Computed values

the (001) BaCsPt2 surface [#59] was studied in PBE, where its work function equals 1.3 eV.